First-principles data

vdW-DF-cx gives zinc silicon nitride (space group No. 187) an electronic density of states near the Fermi level (within about 0.2 eV) of 0.270 states/eV per atom and an avg. Fermi velocity vF of 5.125 10⁵ m/s.

r2SCAN+SOC gives an ultrathin sheet of MoTiTe4 an electronic density of states near the Fermi level (within about 0.2 eV) of 0.615 states/eV per atom.

r2SCAN meta-GGA predicts that HfTiCN (space group No. 123) (-0.8% biaxial strain in the (100) plane) has an electronic density of states near the Fermi level (within about 0.2 eV) of 0.289 states/eV per atom, an avg. Fermi velocity vF of 6.846 10⁵ m/s, a strain energy of 2.822 meV/atom and an average in-plane stress (tensile positive) of -5.080 GPa.

GGA-PBE predicts that Ni3Rh3Mn2 (space group No. 115) has an electronic density of states near the Fermi level (within about 0.2 eV) of 1.319 states/eV per atom, a spin polarization around the Fermi energy of 37.01 % and a largest on-site spin moment of 3.104 μB.

revTPSS gives InBNSb (space group No. 156) an electronic density of states near the Fermi level (within about 0.2 eV) of 0.299 states/eV per atom.

GGA-PBEsol predicts that L12 AlPt3 (+1.6% biaxial strain in the (001) plane) has an electronic density of states near the Fermi level (within about 0.2 eV) of 0.688 states/eV per atom, an avg. Fermi velocity vF of 3.784 10⁵ m/s, a strain energy of 7.332 meV/atom and an average in-plane stress (tensile positive) of 4.774 GPa.

PBE+D3(BJ) gives AlTlAs2 (space group No. 123) an electronic density of states near the Fermi level (within about 0.2 eV) of 0.391 states/eV per atom.

DFT-LDA predicts that AlGa4NSb4 (space group No. 8) has an electronic density of states near the Fermi level (within about 0.2 eV) of 0.086 states/eV per atom.

PBE+D3(BJ) predicts that CaZn2 (space group P6/mmm) (-1% biaxial strain in the (0001) plane) has an electronic density of states near the Fermi level (within about 0.2 eV) of 0.667 states/eV per atom and an avg. Fermi velocity vF of 6.329 10⁵ m/s.

GGA-PBEsol predicts that Fe3CoPdNi (space group Cm) (+1.2% uniaxial strain along [001]) has an electronic density of states near the Fermi level (within about 0.2 eV) of 0.853 states/eV per atom, a spin polarization around the Fermi energy of -57.17 %, a largest on-site spin moment of 2.691 μB, a strain energy of 1.152 meV/atom and a uniaxial tensile stress (negative in compression) of 2.400 GPa.

PBEsol+SOC predicts that rocksalt yttrium monotelluride has an electronic density of states near the Fermi level (within about 0.2 eV) of 0.589 states/eV per atom and an avg. Fermi velocity vF of 7.751 10⁵ m/s.

GGA-PBE predicts that SiSH2 (space group P4/mmm) has an electronic density of states near the Fermi level (within about 0.2 eV) of 0.225 states/eV per atom and an avg. Fermi velocity vF of 4.138 10⁵ m/s.